## FeSeS (Pmn2₁)
r²SCAN results
shear modulus: 116 GPa
Young's modulus: 271 GPa